{"formula": "TlGaP2", "sg": "R3m", "xc": "MACE-MPA-0 (machine-learned potential)", "remark": "without LO-TO splitting", "highest optical phonon frequency at Γ [cm⁻¹]": 340}
{"formula": "Al2PAs", "sg": "R3m", "case": "-1.2% biaxial strain in the (0001) plane", "xc": "DFT (PBEsol)", "remark": "without LO-TO splitting", "highest optical phonon frequency at Γ [cm⁻¹]": 423}
{"formula": "Ge1 O6 Zr2", "sg": "Immm, No. 71", "xc": "DFT-LDA", "remark": "without LO-TO splitting", "highest optical phonon frequency at Γ [cm⁻¹]": 671}
{"formula": "Ga1 N4 Sc2 Y1", "sg": "P2/m, No. 10", "xc": "DFT (PBE)", "average electron effective mass [m_0]": 0.24}